Calculated properties

Q: What does HSE give for H_i near the interface of Si₀.₅Ge₀.₅ pseudomorphically grown on Si(001) (0.0 Å into the Si from interface 1, bonded to 1 Ge + 1 Si at charge +1, bonded to 1 Si at charge -1) (remark: one site in one model; one charge is only metastable; this method missed its lab check; includes rebonding)?
A: The optical (vertical) defect level for charge -1 → 0, referenced to the valence band edge of Si₀.₅Ge₀.₅ is -0.17 eV, the reorganisation energy released in charge state 0 after vertical charge transition from -1 is 0.15 eV and the ΔQ (0/-1) is 6.8 amu^½ Å.